Al2InGaSe4, neutral Se vacancy (next to 2 Al and 1 Ga) in a sheet, 32-atom cell | PBEsol (remark: doubtful) | electron affinity (EA) 4.54 eV
CaB6 (calcium hexaboride) (#221), (110)-oriented surface, 11.7-Å-thick slab | r2SCAN | γ_surf 3.14 J m⁻²
(010) ordered Hf0.5Ti0.5Si2 surface (#38), 7.2-Å-thick slab | PW91 | near-Fermi-level density of states (DOS, window half-width ≈ 0.2 eV) 0.703 states/eV per atom
Pb2SSe (R-3m), neutral Pb-on-Se antisite, 28-atom cell, from the pure elements | PBEsol | energy of formation 2.84 eV
PtZrS2Se2, substitutional Cl impurity at the Se site (next to 1 Pt and 2 Zr) in a sheet, 12.5% Cl-doped | r2SCAN (remark: doubtful) | WF 6.19 eV
Na2PtC2 (sodium platinum carbide) (#164), neutral Cu interstitial, pure-element reservoirs, 30-atom supercell | r2SCAN+rVV10 (remark: doubtful) | energy of formation 0.77 eV
NiCuIn (P3m1), (11-20) surface, 8.7 Å film | LDA | near-Fermi-level density of states (DOS, window half-width ≈ 0.2 eV) 0.594 states/eV per atom
W6C5 (C2/m), (110) surface, 4.4 Å film | MACE-MPA-0 (machine-learned potential) | γ_surf 2.53 J m⁻²
ordered Sn0.25Si0.75O2 (#12), neutral vacant Si site (site 2 of 2), pure-element reservoirs, 48-atom supercell | rVV10 (remark: doubtful: it includes the strain energy of another functional's geometry) | energy of formation 13.04 eV
ordered Al0.25Ga0.75Sb0.25As0.75 (#160) | optB88-vdW (remark: doubtful: it includes the strain energy of another functional's geometry) | formation energy referenced to the P-43m phases of Al4SbAs3 and Ga4SbAs3 3.028 meV/atom
GeBi2Te4 (#166), 2D form, layer count 2 | r2SCAN+rVV10 | valence band maximum below the vacuum level 5.01 eV
(001) α-cristobalite silicon dioxide surface, 6.9-Å-thick slab | PBE | valence band maximum below the vacuum level 7.95 eV; vs lab value: SiO2 (amorphous): ionisation energy = 9.4 eV
Heusler Pd2LiGe (#225), neutral Ge-on-Pd antisite, supercell size: 32 atoms | optB88-vdW | near-Fermi-level density of states (DOS, window half-width ≈ 0.4 eV) 0.389 states/eV per atom
(110) chalcopyrite copper gallium selenide surface (#122), 10.1-Å-thick slab | rSCAN (remark: doubtful: it includes the strain energy of another functional's geometry) | γ_surf 0.42 J m⁻²
(001) rock-salt gallium(III) nitride surface (#225), 8.5-Å-thick slab | HSE06 | calculated direct band gap 2.740 eV; vs lab value: bulk GaN (P63mc): band gap = 3.39 eV (300 K)
Hg3Ca3AsP2 (#189) | PBE | ΔH_f -0.57 eV/atom
HfSnO4 (hafnium tin oxide) (#51) | PBEsol | electron band mass 0.80 m_0
MgSn2O3 (magnesium tin oxide) (#11) | PBE | unit-cell parameter a 6.447 Å | unit cell dimension b 3.978 Å | lattice constant c 8.833 Å | mass density 4.551 g cm⁻³ | mean nearest-neighbor separation 2.098 Å | ∠(a, c) of the conventional cell 93.96 deg
Bi3SbS2TeSe3 (Cm), sheet, 2 layers | rev-vdW-DF2 (remark: doubtful) | electron affinity (EA) 5.74 eV
Hg2PBr (R3m) | LDA | mean atomic volume 27.7 Å³/atom
C54 TiSi2 (Fddd), (001) surface, 6.4 Å film | MACE-MPA-0 (machine-learned potential) | γ_surf 1.75 J m⁻²
ordered Sn0.4Ge0.6Se0.2Te0.8 (#8) | HSE06 | calculated band-gap energy 0.32 eV
(11-20) intermetallic SrLa surface (#187), 9.6-Å-thick slab | PBEsol | near-Fermi-level density of states (DOS, window half-width ≈ 0.2 eV) 1.849 states/eV per atom
(001) rock-salt zirconium mononitride surface, 4.6-Å-thick slab | PBEsol | γ_surf 1.66 J m⁻²
HfSiN2O (#8) | MACE-MPA-0 (machine-learned potential) | polycrystalline shear modulus in the Voigt-Reuss-Hill approximation 58.72 GPa | VRH Young's modulus 146.3 GPa | highest phonon frequency at q = 0 for the cell used in the calculation 875.9 cm⁻¹ | Poisson's ratio (Voigt–Reuss–Hill average) 0.246 | longitudinal sound velocity v_l (polycrystalline) 5.473 km/s | speed of sound (shear waves, polycrystal) 3.178 km/s
(110) L10 PtNi surface (#123), 5.7-Å-thick slab | PBEsol | WF 5.41 eV
(001) cubic cobalt diselenide surface, 8.8-Å-thick slab | PBEsol | near-Fermi-level density of states (DOS, window half-width ≈ 0.2 eV) 0.522 states/eV per atom | spin polarization P close to the Fermi level -5.41 % | largest local magnetic moment (spin contribution) 0.746 μB
ScAuGe (scandium gold germanide) (#186), (10-10)-oriented surface, 7.5-Å-thick slab | PBEsol | mean nearest-neighbor separation 2.656 Å | geometric slab thickness excluding atomic radii 6.183 Å | minimum nearest-neighbour distance 2.562 Å
VWSi4 (vanadium tungsten silicide) (#65) | MACE-MPA-0 (machine-learned potential) | ΔH_f -0.40 eV/atom
As2SSeBrCl (#6) | HSE06@PBE | calculated band-gap energy 1.91 eV
Sb2Se2Te, neutral vacant Sb site in a sheet, supercell size: 35 atoms | PBEsol | thickness between the outermost atoms 7.108 Å | average outward displacement of the defect's nearest neighbors 0.025 Å | maximum host-atom displacement 0.212 Å
ordered W0.25Mo0.75S0.75Te1.25 (#1), substitutional F impurity at the S site (site 3 of 3), sublattice concentration 1/6 | rVV10 (remark: doubtful: it relaxed to a cell whose proportions differ from the given one's by over 8%) | total spin moment m_s of the cell 1 μB | largest local magnetic moment (spin contribution) 0.564 μB